First-principles data

At the PBE level, 3C-SiC (space group F-43m) (+2% biaxial strain in the (111) plane, other dimensions held) shows a lowest zone-centre optic mode frequency (negative when imaginary) of 733.7 cm^-1, a one-third of the trace of the high-frequency dielectric tensor of 7.108, a static refractive index n(0) averaged over directions of 2.666 and a Δn (ne − no) of -0.034. When unstrained SiC (cubic, F-43m) is measured, the refractive index is 2.65 (at 589 nm). When unstrained SiC (moissanite, P63mc) is measured, the size of the birefringence is 0.043 (synthetic). When unstrained SiC (zincblende, F-43m) is measured, the electronic permittivity is 6.48.